Simulation summary

* tetragonal GeO<sub>2</sub> (100) covered by V<sub>3</sub>B<sub>2</sub> (100), coincidence cell 2: r²SCAN+rVV10 shortest nearest-neighbour distance across the interface 1.40 Å, interface dipole -2.06 eV
* Ta<sub>0.6</sub>Ge<sub>0.4</sub>O<sub>2.3</sub>/4H-SiC: r2SCAN meta-GGA (remark: a learned potential made the glass) insulator density 5.59 g/cc, ion-clamped dielectric constant of the insulator 3.33
* Sr<sub>2</sub>PdO<sub>3</sub> (001) covered by CsCl (110): r²SCAN+rVV10 work of separation 0.531 J/m², shortest nearest-neighbour distance across the interface 2.87 Å, interface dipole 0.0250 eV
* MoSi<sub>2</sub> (110)–1L-GeSe interface: r²SCAN+rVV10 with HSE06 band edges (remark: this method failed a lab check: a barrier's change between two contacts, against spectra) Schottky barrier Φ<sub>n</sub> 0.768 eV, Schottky barrier Φ<sub>p</sub> 1.10 eV
* AlGaAs<sub>2</sub> (001) [zincblende (100)] covered by YGe<sub>3</sub> (010): r²SCAN+rVV10 (remark: this method failed a lab check: work of separation) work of separation 2.02 J/m²
* La3Ir on amorphous ZrO2: r2SCAN meta-GGA (remark: a learned potential made the glass; this method failed a lab check: effective work function on HfO₂) effective work function 3.58 eV
* RuTe<sub>2</sub> (100) covered by CaS (100): r²SCAN+rVV10 work of separation 0.338 J/m², shortest nearest-neighbour distance across the interface 3.42 Å, interface dipole -0.244 eV
* KInTe<sub>2</sub> (211) covered by NaF (100): r²SCAN+rVV10 work of separation 0.304 J/m², shortest nearest-neighbour distance across the interface 2.28 Å, interface dipole -0.952 eV